- TiVMoB₂ (space group No. 26): r²SCAN calculated band gap 0.00 eV
- AgMgScBr₆ (space group No. 149): HSE06 calculated band gap 3.68 eV
- Cd2OBr2 (space group P3m1): HSE06 calculated band gap 1.71 eV
- Cd₆Nb₆O₁₉Se₂ (space group No. 122): r²SCAN calculated band gap 2.93 eV
- Ga₄GeSiS₄ (space group No. 160): HSE06 calculated band gap 1.32 eV
- NaMgSb (space group No. 216): HSE06 calculated band gap 1.53 eV
- SrPb₂Cl₆ (space group No. 157): HSE06 calculated band gap 4.06 eV
- RbCu3Br2Cl2 (space group C2): DD-r2SCANH with spin-orbit coupling calculated band gap 4.48 eV
- Ga2SiAs2 (space group Imm2): HSE06 calculated band gap 1.62 eV
- glaserite tripotassium sodium disulfate: HSE06 calculated band gap 7.46 eV
- Ga₂GeI₈ (space group No. 12): rev-vdW-DF2 calculated band gap 1.46 eV
- Bi₂CdGeO₆ (space group No. 9): HSE06 calculated band gap 4.09 eV